Computed values

Formula & Space group & System & Method & Remark & Result \\
\hline
TiIrCuAl intermetallic & F$\bar{4}$3m, no. 216 & neutral Cu vacancy, cell size N$_{atoms}$ = 32 & r2SCAN+SOC & - & near-Fermi-level density of states (DOS, window half-width ≈ 0.4 eV) 0.647 states/eV per atom \\
TlF (thallium fluoride) & Pbcm, no. 57 & 2D sheet, thickness 1 layer & HSE06@PBE & - & calculated bandgap 4.45 eV \\
TiAl$_{3}$ (titanium trialuminide) & R$\bar{3}$m, no. 166 & neutral Al-on-Ti antisite, 36-atom cell, Ti-rich growth conditions & AM05 & doubtful: it includes the strain energy of another functional's geometry & defect formation energy -0.02 eV \\
Cd$_{3}$ZnS$_{2}$Se$_{2}$ & Amm2, no. 38 & (010) slab, film thickness 15.8 Å & HSE & - & calculated bandgap 1.85 eV \\
ScSbTe & Pnma & - & GGA-PBEsol & - & lowest zone-center optical phonon frequency (negative if imaginary) 62.04 1/cm \\
indium tin antimonide (InSnSb) & R3m, no. 160 & Pt substitutional on In (site 1 of 2), 1 of 8 replaced & PET-MAD-S 1.6 (machine-learned potential) & - & substitutional energy -0.11 eV \\
Ga$_{4}$B$_{2}$P$_{4}$SbAs & C222, no. 21 & - & MACE-MPA-0 (machine-learned potential) & - & formation enthalpy -0.09 eV per atom \\
chromium nickel telluride (CrNi$_{3}$Te$_{4}$) & P$\bar{4}$3m, no. 215 & - & BEEF-vdW & - & near-Fermi-level density of states (DOS, window half-width ≈ 0.4 eV) 0.743 states/eV per atom; spin polarization near E$_{F}$ -13.87 %; largest on-site spin moment 1.308 Bohr magnetons \\
TlCO2H (001) surface & Pnna, no. 52 & film 8.7 angstroms in thickness & WC & - & EA 3.00 eV \\
potassium scandium indium oxide (K$_{2}$ScInO$_{4}$) & P2/m, no. 10 & N substitutional on O (next to 2 In and 1 Sc), 1 of 16 replaced & rMS-RPBEl & - & net magnetic moment of the simulation cell (spin only) 1 Bohr magnetons; largest on-site spin moment 0.531 Bohr magnetons \\
ordered Cd$_{0.4}$Zn$_{0.6}$Se & R3m, no. 160 & (11$\bar{2}$0) slab, film thickness 4.1 Å & SOGGA & doubtful: it includes the strain energy of another functional's geometry & surface energy 0.29 J m⁻² \\
Bi2S2Se & R-3m & sheet, 2 layers & N12-SX & - & calculated smallest valence-to-conduction band gap at the same k-point 1.734 eV \\